Simulation summary

bare Cu(111) slab, reaction C8H17S* → C8H17* + S* at a full inhibitor layer of 1-octanethiol (bound by OctSH → C8H17S* + ½ H2; 6.1 per nm²), 1.48 nm² cell / rev-vdW-DF2//r2SCAN+rVV10 (remark: r2SCAN+rVV10 missed its lab check on layers' densities and losses; the products may lie far above their lowest places) / reaction energy ΔE, products in the adsorbed state: 1.32 eV
indium gallium zinc oxide (ZnInGaO$_4$) (space group R3m, rhombohedral), substitutional Er impurity at the Zn site, ordered model, charge +1 / DFT (PBEsol) (remark: its small supercell probably lowers the symmetry) / on-site force constant of Er along the softest direction: 19.3 eV/Å² / intermediate principal value of the onsite force-constant tensor Φ$_{ii}$ of the erbium atom: 19.4 eV/Å² / maximum principal value of the onsite force-constant tensor Φ$_{ii}$ of the erbium atom: 21.6 eV/Å²
(0001) face of beta-Si$_3$N$_4$ carrying 6.0 OH and 6.0 NH groups per square nanometer, etch step (*N)2SiF2 + H2O(g) → (*N)SiF2(OH) + *NH (H2O breaking the Si-N back bond; once the site has reacted with 1 HF; the site also has a dative bond to *NH2), 1.50 nm² cell / HSE06-D3(BJ)//r2SCAN+rVV10 (remark: not checked against measurements; other bonds change too; the surface is metastable, as it has a lower form) / energy change on forming the product from the separated reactants at the most favourable site identified: -1.32 eV
zb-GaN:Mg,Ti with Mg on 4.17% and Ti on 4.17% of cation sites, stress-free, one quasi-random Ga44Mg2Ti2N48 cell / r2SCAN+rVV10 / average QTAIM atomic charge of Ga: 1.65 e / average QTAIM atomic charge of Ti: 2.04 e / average QTAIM atomic charge of Mg: 1.69 e / average QTAIM atomic charge of N: -1.67 e
gas-phase abstraction Ni(dmap)2 + OH → Ni(CH3N(CH3)CH2CH(CH2)O)(dmap) + H2O, dmap: 1-dimethylamino-2-propoxide / transition-state theory with Eckart tunneling on PW6B95-D3(BJ)//ωB97X-D3(BJ) (remark: not checked against measurements; overstated, as the saddle lies below the reactants) / log₁₀ of the second-order rate constant (cm³ molecule⁻¹ s⁻¹) in the infinite-pressure limit at 100 °C: -10.3 / log₁₀ of the second-order rate constant (cm³ molecule⁻¹ s⁻¹) in the infinite-pressure limit at 200 °C: -10.9 / log₁₀ of the second-order rate constant (cm³ molecule⁻¹ s⁻¹) in the infinite-pressure limit at 300 °C: -11.3 / log₁₀ of the second-order rate constant (cm³ molecule⁻¹ s⁻¹) in the infinite-pressure limit at 400 °C: -11.5
bond breaking in a free PS molecule to give neutral P and S atoms / CCSD(T)//ωB97X-D3(BJ) (remark: not checked against measurements) / dissociation energy at 0 K: 4.33 eV
bare monoclinic HfO2(-111), ordered monolayer of the thiol C8H18S (R-SH → RS* + H*, R = octyl, H* on a surface anion), 2.29 molecules per nm², 1 per cell / optB88-vdW on rev-vdW-DF2 geometries (remark: this kind of calculation missed its lab check; such changes were mostly too negative) / ΔWF upon coating (vacuum-level offset, band bending not included): -0.88 eV
AlMe2Cl adsorbed on hydroxylated tetragonal SrTiO3(001), SrO-ended, with 3.3 OH that bridge two Sr and 3.3 lattice OH per nm², coverage 0.83 per nm², intact / RPBE-D3//r2SCAN+rVV10 (remark: not checked against measurements; partly dissociated, with a bond stretched by over 18%; the real surface's reconstruction is left out; counts from the monomer, though the vapour can be largely dimers; the surface is metastable, as it has a lower form) / adsorbate binding energy E$_b$ (more negative = stronger binding): -2.59 eV
elementary step SiCl* + * → Cl* + Si* on Rh(211) with 23.4 Si/nm² pre-adsorbed, 1.07 nm² cell / r2SCAN+rVV10//rev-vdW-DF2 (remark: the same calculation in rev-vdW-DF2 missed its lab check on clean surfaces' barriers; the surface itself rearranges; the layer rearranges into a lower form than its reference; an adsorbed state may be short-lived; the layer has a lower arrangement that the search missed; the barrier may be far too high, as the path may not begin at the reactant's lowest pose; counts from the reactant's rearranged layer; the top may be too high, as its layer is in a higher form than the reactant's; only an estimate, as no saddle converged; the slab's lower magnetic state isn't used) / intrinsic activation energy of the surface step, from the adsorbed reactant: 0.77 eV
splitting of adsorbed Ta(NH$_3$)I$_3$ into adsorbed Ta(NH$_3$)I$_2$ and one iodine adatom on the nitrogen-terminated (10$\bar{1}$1) plane of epsilon-phase TaN / optB88-vdW//rev-vdW-DF2 (remark: this method puts whole depositions too far uphill) / reaction energy with each species adsorbed separately: -0.61 eV
the gas-phase dissociative ionization e⁻ + SnMe2Et → SnMe2⁺ + C2H5 + 2 e⁻ / ωB97M-V//ωB97X-D3(BJ) (remark: not checked against measurements) / thermodynamic threshold (T = 0 K): 9.13 eV
the reaction Al(CH3CH(CH2)CH3)3Cl* → Al(CH3CH(CH2)CH3)2Cl* + CH3CH(CH2)CH3* on Al/Sc-terminated Al3Sc(111) / harmonic transition-state theory on rev-vdW-DF2 (remark: this method missed its lab check on barriers) / log10 of the forward rate constant in s⁻¹ at 200 °C: 4.8 / log10 of the forward rate constant in s⁻¹ at 300 °C: 6.2 / log10 of the forward rate constant in s⁻¹ at 400 °C: 7.2 / log10 of the reverse reaction rate per site in s⁻¹ at unit coverages and 300 °C: -0.6
the gas-phase insertion GeH4 + SiH2 → GeH3SiH3 / collision theory for hard spheres 5 Å across (remark: not checked against measurements; no saddle was found, and the real rate may be far lower; may be far slower at low pressure) / log10 k$_∞$ at 100 °C (upper limit, k$_∞$ in cm³ molecule⁻¹ s⁻¹): -9.3 / log10 k$_∞$ at 200 °C (upper limit, k$_∞$ in cm³ molecule⁻¹ s⁻¹): -9.3 / log10 k$_∞$ at 300 °C (upper limit, k$_∞$ in cm³ molecule⁻¹ s⁻¹): -9.2 / log10 k$_∞$ at 400 °C (upper limit, k$_∞$ in cm³ molecule⁻¹ s⁻¹): -9.2
organosilicate glass (SiCOH) with one methyl group to three Si (modelled as Si30C10O55H30), one CH4 molecule, at one cell's bottleneck, centred 1.16 Å from the nearest atom of the undisturbed glass, closest contact H to H 2.15 Å / rev-vdW-DF2 on r2SCAN+rVV10 geometries (remark: not checked against measurements; the glass is a bond-switching model) / activation energy for permeation, from the gas phase to the top of the easiest path through the glass: 0.64 eV / energy barrier for diffusion along the easiest path through the glass (highest point minus lowest-energy site): 0.95 eV
low-cristobalite SiO$_2$ (101) facet terminated by single silanols at 4.9/nm², C atom (in C4H12NSi; bonded to 3 H and C; one of 3 alike) of the adsorbed product of the step O-H* + SiH2(NHtBu)2 → O-SiH2(NHtBu)* + tBuNH2, coverage 0.61 per nm² / HSE06 ΔSCF on r2SCAN+rVV10 geometries (remark: not checked against measurements; the product may have lower forms) / core-level C 1s binding-energy shift (relative to C bonded to 3 H and C in gaseous SiH2(NHtBu)2): 0.14 eV
a-MgSiO$_3$, reaction Si-O + HF → Si-F + H-O of one molecule with one Si-O bond, at one 1.61 Å bond picked as typical, with the attacked Si bonded to 4 O, and the leaving O to 2 Si and 1 Mg at angles of 126° and 130° to the bond / PBE0-D3(BJ) on r2SCAN+rVV10 geometries (remark: barely checked against measurements; a learned potential made the glass; other bonds change too; probably about 0.2 eV too low, to judge by coupled cluster on molecules; the search is unsure in glasses with a metal; includes the molecule's move from another atom, where it may react more easily; the attacked bond doesn't fully break; a higher saddle may lie on the way) / activation energy relative to the molecule's lowest-energy state next to the bond: 1.45 eV
otherwise H-passivated Si(110) surface, reaction SiHCl(g) → SiHCl* (addition to dangling bonds; the Si atom bridges the two sites) at two bonded surface atoms (bare Si and bare Si), 1.25 nm² cell / r2SCAN+rVV10 (remark: this method missed its lab check on barriers; no saddle was found) / barrier height with respect to the start of the path: 0.00 eV
lanthanum- and phosphorus-doped TiO$_2$ anatase (1 La and 1 P in place of titanium in 8 formula units), lowest arrangement found, stress-free, space group P1 / DFT (PBEsol) (remark: not checked against measurements; the anatase cell is probably only metastable; the anatase cell is partly reconstructed) / theoretical VBM–CBM gap: 2.56 eV
the gas-phase dissociative electron attachment e⁻ + IrHF → IrF⁻ + H / CCSD(T)//ωB97X-D3(BJ) (remark: not checked against measurements; a ground state's spin is unsure) / thermodynamic threshold (T = 0 K): 1.03 eV
aqueous reaction of OH⁻ and N(CH$_3$)$_4$⁺ with Si(OH)$_3$-N(SiH$_3$)$_2$ (a model cluster for Si3N4) that breaks the Si–N bond, 3 further explicit waters, etchant at 1 mol/L, its parts already together, associative path / ωB97M-V/SMD//B3LYP-D4 (remark: this method missed its lab check) / electronic energy of the reactant complex relative to the isolated reactants: -93.2 kJ/mol / electronic energy of the Si–O bond-forming first transition state with respect to the separated reactants: -46.9 kJ/mol / electronic energy of the intermediate (IM, adduct) relative to the separated-reactant asymptote: -87.1 kJ/mol / electronic energy of the second transition state (Si–N bond breaking with hydrogen transfer) with respect to the isolated reactants: -41.7 kJ/mol / E$_{elec}$(PC) rel. to isolated reactants: -112.2 kJ/mol
gaseous MoF4Cl2⁺, doublet, cation of: dichlorotetrafluoromolybdenum / ωB97X-D3(BJ) / net Hirshfeld charge on the Mo atom: 1.09 e / net charge on each F atom from Hirshfeld population analysis: -0.13 e / lowest Cl Hirshfeld atomic charge: 0.16 e / most positive stockholder (Hirshfeld) charge of any Cl atom: 0.25 e / Hirshfeld spin population on the Mo atom: 0.01 / per-atom F Hirshfeld spin population: 0.01
cobalt monosilicide (CoSi) (space group P2$_1$3, cubic), (110) slab, outer planes as cut: Si/Si/CoSi/Co at depths of 0.0/0.4/1.0/1.6 Å / optB88-vdW//rev-vdW-DF2 (remark: not checked against measurements) / surface energy σ (at mid-range chemical potentials): 2.15 J/m²
reaction OH* → H* + O* on Ni/Si-terminated NiSi(010) (axes b < a < c) / optB88-vdW//rev-vdW-DF2 (remark: not checked against measurements) / reaction energy with each species adsorbed separately: -0.56 eV
amorphous In-Ga-Zn oxide (In:Ga:Zn = 5:1:6), In atom (bonded to 6 O at 2.09 to 2.44 Å), defect-free, quenched sample 3 / r2SCAN with semicore states (remark: such values missed their lab check, which had only other elements; a learned potential made the glass; the sign means little, as η is near 1) / indium-115 quadrupolar coupling C_Q: 291 MHz